Formula & System & Method & Remark & Result \\
\hline
clean NiSi(010) surface (indexed in Pnma with b as the shortest axis) & surface Ni atom (bonded to 4 Si, and to Cl of the adsorbate; 0.1 Å above the adsorbate-free surface's top heavy atom) beside intact adsorbed Si2Cl6, coverage 0.89 per nm² & r2SCAN ΔSCF on r2SCAN+rVV10 geometries & its lab check passed, but had no case like this; the thin slab distorts; the surface is metastable, as it has a lower form; its calibration, in a metal, may not carry over; at best metastable, as a reacted form is lower & Ni 2p3/2 core-level binding energy relative to E$_F$ (calibrated against one experimental peak) 852.87 eV \\
clean NiAl(110) surface & surface Ni atom (bonded to 6 Al and 4 Ni, and to Sn of the adsorbate; 0.2 Å below the adsorbate-free surface's top heavy atom) beside reacted SnCl4 (split into Cl3Sn (on Al and Ni) and Cl (on Al and Ni)), coverage 1.08 per nm² & PBEsol ΔSCF on r2SCAN+rVV10 geometries & its lab check passed, but had no case like this; other products may be lower & Ni 2p3/2 core-level binding energy relative to E$_F$ (calibrated against one experimental peak) 853.02 eV; nickel 2p3/2 core-electron binding energy shift (ΔCEBE) from the same level in the substrate 0.15 eV \\